Calculated properties

Task: estimate the RPBE ΔSCF on r²SCAN+rVV10 geometries result for a surface Ru atom (bonded to H and 9 Ru; level with the adsorbate-free surface's top heavy atom; one of 6 alike) beside the adsorbed product of the step SiH3* → SiH2* + H* (earlier: SiH4 dissociates at its bond to H) on Ru(0001) (clean surface) (coverage 0.99 per nm²) (remark: its lab check passed, but had no case like this; the product may have lower forms).
Answer: Fermi-referenced Ru 3d5/2 XPS binding energy calibrated to a single measured peak 279.70 eV and Ru 3d5/2 CLS relative to the substrate component -0.30 eV